{"compound": "BaYAuTe3", "space_group": "Cmcm", "method": "hybrid DFT (HSE06)", "calculated Eg [eV]": 1.25}